Simulation summary

Cr3N7Ti2Zr2 (R3m, No. 160), C_N (site 1 of 7), 4.76% C
functional: PBEsol+DMFT
long-time d-shell moment in the paramagnet (maximum over sites): 2.622 Bohr magnetons
largest equal-time local magnetic moment of any d shell: 2.914 Bohr magnetons

InPd2Sb (P-6m2, No. 187), Ga_In, 1 in 8
functional: optB88-vdW
remark: doubtful: it includes the strain energy of another functional's geometry
substitutional energy: 0.03 eV

Br2Cl2CuRb2 (0 0 1) surface (Cmce, No. 64), 7.1 Å film
functional: r²SCAN
ionization potential (IP): 6.39 eV

AsGa2InP2 (Pmm2, No. 25), Si_As (next to 4 Ga), 1 in 4
functional: r²SCAN
substitutional energy: 1.76 eV